Calculated properties

Within DFT-r2SCAN, Sn₄SSe₂Te (R3m) is found to have an average volume per atom of 28.3 Å³ per atom.